Calculated properties

We ran GGA-PBEsol on Tl3GaAlSb5 (Imm2, no. 44) ((010)-plane biaxial strain: -0.8%) and found that its volume is 33.1 Å³ per atom. When ordered Sn0.5Ge0.25Si0.25 (R3m, no. 160) is calculated with GGA-PBEsol, the volume is 27.8 Å³ per atom.